Crystal	Symmetry	System	Method	Remark	Result
gas-phase dissociation SnMe3(OSiH3) → SnMe2(OSiH3) + CH3	-	-	r2SCAN-D4//ωB97X-D3(BJ)	not checked against measurements	bond dissociation energy D_0 2.65 eV
Ge-Ge bond oxidation by aqueous H2O2 in wet etching of germanium (modeled as a GeH(GeH3)(OH)-GeH3 cluster)	-	3 further explicit waters, etchant at 1 mol/L, multistep oxidation	PBE0-D3(BJ)/SMD//B3LYP-D4	this method missed its lab check; ωB97M-V's barriers for Ge and SiGe are far above those from measured etch rates	Gibbs energy of activation at 25 °C taken as the largest increase from the reactants or any preceding minimum 140.6 kJ/mol; common logarithm of the transition-state theory (TST) rate per bond per second in 1 molar etchant at 25 °C -11.8
amorphous indium gallium zinc oxide with an atomic ratio of In:Ga:Zn = 1:3:2	-	Ga atom (bonded to 4 O at 1.84 to 1.86 Å), defect-free, quenched sample 2	LAK on r2SCAN geometries	such values missed their lab check; a learned potential made the glass	⁷¹Ga quadrupole coupling C_Q (eQV_zz/h) 13.4 MHz
HfO2:Al (Pca2₁, 6.25% cation-site substitution, 1.56% of O sites vacant for charge balance)	-	(111) film at -1% biaxial strain, one quasi-random Hf30Al2O63 cell, lowest unconstrained path found for polarization reversal in 32 formula units	r2SCAN+rVV10	not checked against measurements; the saddle is unconfirmed	ferroelectric switching barrier 22.7 meV per formula unit
carbon (C)	Fd-3m	substitutional titanium (TiC)	r2SCAN with HSE06 band edges	this method missed its lab check	highest stable defect charge state 1 e; lower end of the stable charge-state range -1 e
Al(CH2CHCH2)Cl* dissociation into AlCl* and CH2CHCH2* on the Al/Co-terminated CoAl(110) surface	-	-	harmonic transition-state theory on optB88-vdW//rev-vdW-DF2	the same calculation in rev-vdW-DF2 missed its lab check on barriers	log10 of the forward rate constant in s⁻¹ at 200 °C 11.3; log10 of the forward rate constant in s⁻¹ at 300 °C 11.6; log10 of the forward rate constant in s⁻¹ at 400 °C 11.7; log10 of the backward rate constant in site⁻¹ s⁻¹ at 300 °C and unit coverages 8.7
electron-impact fragmentation of CFClBr2 gas into the cation CFBr2⁺ and the atomic anion Cl⁻	-	-	r2SCAN-D4//ωB97X-D3(BJ)	not checked against measurements	reaction threshold energy from thermochemistry at 0 K 7.48 eV
the gas-phase ion-pair formation e⁻ + InEtCl2 → InEtCl⁺ + Cl⁻ + e⁻	-	-	B2GP-PLYP-D3(BJ)//ωB97X-D3(BJ)	not checked against measurements	reaction threshold energy from thermochemistry at 0 K 7.14 eV